Simulation summary

AM05 run on ordered K0.5Rb1.5PtH2 (space group No. 115), ε_[100] = -0.8%, uniaxial finished: average volume per atom = 26.4 Å^3/atom
HSE run on Ag2CuPSe4 (space group No. 82) finished: theoretical minimum direct band gap = 1.461 eV
r2SCAN+rVV10 run on HfZrSnTe6 (space group No. 156) finished: D(E) averaged from about 0.2 eV below to about 0.2 eV above EF = 0.213 states/eV per atom
r2SCAN+rVV10 run on Sn2Se (space group No. 63), under 2 GPa finished: frequency of the lowest Γ-point optical mode (negative values denote imaginary frequencies) = -30.15 cm⁻¹